adsorbate-free NiO(100), reaction NiCl2(CO)* + CO(g) → NiCl2(CO)2* at a top Ni atom (originally bonded to 5 O), surface unit cell of 1.38 nm² by HSE06-D3(BJ)//r2SCAN+rVV10 (remark: not checked against measurements; a state may be metastable; another spin state is close in energy; electrons also move or pair) -> reaction energy of ligand uptake 0.05 eV